Calculated properties

Q: What does r2SCAN+rVV10 give for the etch step NF3(g) → F (on 1 Mg) + NF2 (on 3 Mg and 1 O), with the surface's O-Mg and Mg-O parted (NF3 breaking its N-F bond) on bare (100)-oriented MgO substrate (cell area 1.41 nm²) (remark: charges from the smooth valence density)?
A: The q_Bader(reacting Mg) at the TS is 1.69 e, the q_Bader(reacting O) at the TS is -1.32 e, the q_Bader(reacting N) at the TS is 0.72 e and the q_Bader(reacting F) at the TS is -0.58 e.

Q: What does r2SCAN+rVV10 give for the reaction O-Mg(EtCp)* + O3 → O-Mg(EtCpO3)* (oxidant's insertion; following O-H* + Mg(EtCp)2 → O-Mg(EtCp)* + EtCpH; the grafted Mg is bonded to one O and one OH of the surface) on α-cristobalite SiO2(101) terminated by 4.9 non-geminal single silanol groups per nm² (1.63 nm² supercell)?
A: The q_Bader of the reacting Mg atom at the TS is 1.74 e.